Compound & Space group & Theory & Remark & Result \\
\hline
LuSnO & P4/nmm & HSE12s & - & density of states within about 0.2 eV of the Fermi level 0.158 states/eV per atom \\
BaCu$_{3}$Si & P4/nmm & SevenNet-0 (machine-learned potential) & without LO-TO splitting & highest zone-center phonon frequency 297 cm⁻¹ \\